{"formula": "B3Al2N3P2", "sg": "R3m", "xc": "PET-OMat-S (machine-learned potential)", "remark": "without LO-TO splitting", "highest Γ-point phonon frequency [1/cm]": 945}
{"formula": "VTiC2", "sg": "P-6m2", "xc": "PBEsol", "remark": "without LO-TO splitting", "highest Γ-point phonon frequency [1/cm]": 748}
{"formula": "Sn2NiInPd", "sg": "P3m1", "xc": "HISS", "remark": "without LO-TO splitting", "highest Γ-point phonon frequency [1/cm]": 169}
{"formula": "LiO8", "sg": "Cm", "case": "at 6 GPa", "xc": "r²SCAN", "remark": "without LO-TO splitting", "highest Γ-point phonon frequency [1/cm]": 1556}